Calculated properties

Within r²SCAN+U+rVV10 shifted to the HSE06 gap, Fr2MnI5 (I4mm) is found to have a refractive index extrapolated to infinite wavelength of 2.70, an ion-clamped dielectric constant of 7.30, a refractive index at 589 nm of 1.65, a static electronic birefringence of 0.703, a birefringence at 589 nm of 0.107 and a direct absorption onset at α = 1 μm⁻¹ of 0.76 eV.

Cu4O(SeO3)3 (P-1) was studied in r²SCAN shifted to the HSE06 gap, where its refractive index extrapolated to infinite wavelength equals 1.93, its ion-clamped dielectric constant equals 3.72, its refractive index at 589 nm equals 2.00, its static electronic birefringence equals 0.075, its birefringence at 589 nm equals 0.087 and its V-number equals 15.

Within r²SCAN+rVV10 shifted to the HSE06 gap, C9H18O5 (P2_1) is found to have a refractive index extrapolated to infinite wavelength of 1.61, an ion-clamped dielectric constant of 2.58, a refractive index at 589 nm of 1.62, a static electronic birefringence of 0.020, a birefringence at 589 nm of 0.021 and a V-number of 75.

Ce2ZrSe5 (Pnma) was studied in r²SCAN shifted to the HSE06 gap, where its refractive index extrapolated to infinite wavelength equals 2.98, its ion-clamped dielectric constant equals 8.91, its refractive index at 589 nm equals 3.35, its static electronic birefringence equals 0.119, its birefringence at 589 nm equals 0.133 and its direct absorption onset at α = 1 μm⁻¹ equals 1.47 eV.

Bi7Fe3Ti3O21 (Cm) was studied in r²SCAN+U shifted to the HSE06 gap, where its refractive index extrapolated to infinite wavelength equals 2.35, its ion-clamped dielectric constant equals 5.51, its refractive index at 589 nm equals 2.44, its static electronic birefringence equals 0.060, its birefringence at 589 nm equals 0.077 and its V-number equals 20.

MgMnInO4 (P4_122) was studied in r²SCAN+U shifted to the HSE06 gap, where its refractive index extrapolated to infinite wavelength equals 1.93, its ion-clamped dielectric constant equals 3.73, its refractive index at 589 nm equals 1.98, its static electronic birefringence equals 0.153, its birefringence at 589 nm equals 0.172 and its V-number equals 24.

Within r²SCAN+rVV10 shifted to the HSE06 gap, ZrSe2S (P21/m) is found to have a refractive index extrapolated to infinite wavelength of 3.06, an ion-clamped dielectric constant of 9.36, a refractive index at 589 nm of 3.52, a static electronic birefringence of 0.707, a birefringence at 589 nm of 1.015 and a direct absorption onset at α = 1 μm⁻¹ of 1.66 eV.

Within r²SCAN shifted to the HSE06 gap, PtAuF6 (C2/c) is found to have a refractive index extrapolated to infinite wavelength of 1.89, an ion-clamped dielectric constant of 3.57, a refractive index at 589 nm of 2.39, a static electronic birefringence of 0.224, a birefringence at 589 nm of 0.670 and a direct absorption onset at α = 1 μm⁻¹ of 2.00 eV.

Within r²SCAN shifted to the HSE06 gap, CeO(SeO4) (C2/c) is found to have a refractive index extrapolated to infinite wavelength of 1.80, an ion-clamped dielectric constant of 3.24, a refractive index at 589 nm of 1.84, a static electronic birefringence of 0.261, a birefringence at 589 nm of 0.290 and a V-number of 27.

Within r²SCAN+rVV10 shifted to the HSE06 gap, TlRuCl6 (C2/c) is found to have a refractive index extrapolated to infinite wavelength of 3.23, an ion-clamped dielectric constant of 10.4, a refractive index at 589 nm of 2.27, a static electronic birefringence of 0.297, a birefringence at 589 nm of 0.321 and a direct absorption onset at α = 1 μm⁻¹ of 0.66 eV.

K2ReBr2Cl4 (C2/m) was studied in r²SCAN+rVV10 shifted to the HSE06 gap, where its refractive index extrapolated to infinite wavelength equals 1.90, its ion-clamped dielectric constant equals 3.59, its refractive index at 589 nm equals 1.96, its static electronic birefringence equals 0.081, its birefringence at 589 nm equals 0.107 and its V-number equals 15.

Within r²SCAN+rVV10 shifted to the HSE06 gap, NaSr2SbO (P4/mmm) is found to have a refractive index extrapolated to infinite wavelength of 2.63, an ion-clamped dielectric constant of 6.89, a refractive index at 589 nm of 2.82, a static electronic birefringence of 0.199, a birefringence at 589 nm of 0.122 and a direct absorption onset at α = 1 μm⁻¹ of 1.07 eV.